Computed values

Task: estimate the DD-PBE0 on HSE06 geometries result for a defect pair of Mg replacing Si and a Si-on-C antisite defect (Mg$_\text{Si}$–Si$_\text{C}$) in 4H-CSi (4H polytype, charge +1, spin 1/2, on the hexagonal site of Si and the quasi-cubic site of C, about Cs symmetry, nucleus: Si with 4 C at 1.88 to 1.89 Å, 5.0 Å from the atom with the most spin, mean of 2 alike) (remark: this charge is never the stable one; the isotropic part lacks core polarization).
Answer: isotropic hyperfine interaction with the ²⁹Si nucleus -14.7 MHz and anisotropic ²⁹Si hyperfine constant b (A∥ = a + 2b) -2.43 MHz

Q: What does HSE give for Sn on Si's site next to interstitial Ni in diamond cubic Si in Fd-3m (charge +1, spin 1/2, about Cs symmetry, nucleus: Si with 4 Si at 2.34 to 2.47 Å and 1 Ni at 2.37 Å, 2.37 Å from the atom with the most spin, mean of 2 alike) (remark: sensitive to the k-mesh; the isotropic part lacks core polarization)?
A: The isotropic hyperfine interaction with the ²⁹Si nucleus is 8.22 MHz and the anisotropic ²⁹Si hyperfine constant b (A∥ = a + 2b) is -3.09 MHz.